Computed values

## monoclinic NaYO2 (sodium yttrium oxide) (C2/c, no. 15)
DFT-r2SCAN results
E_f: -3.05 eV/atom

## orthorhombic ThSn2 (Cmcm, no. 63)
DFT-PBE results
E_f: -0.54 eV/atom

## hexagonal BaCuP (P6_3/mmc, no. 194)
r2SCAN+rVV10 results
E_f: -0.90 eV/atom

## VCr2C2 (Cmcm)
DFT-r2SCAN results
E_f: -0.17 eV/atom

## orthorhombic Ca2TiS4 (Cmmm, no. 65)
DFT-PBEsol results
E_f: -1.77 eV/atom

## cubic CuI (copper monoiodide) (F-43m, no. 216)
DFT-r2SCAN results
E_f: -0.19 eV/atom
experiment: CuI (marshite, F-43m): formation enthalpy -67.8 kJ/mol (298 K)

## monoclinic Nb6Mo3O18(SeO3)4(SeO4)2 (C2, no. 5)
HSE06+D3 results
E_f: -1.67 eV/atom

## hexagonal CaCuSi (P6_3/mmc, no. 194)
DFT-r2SCAN results
E_f: -0.42 eV/atom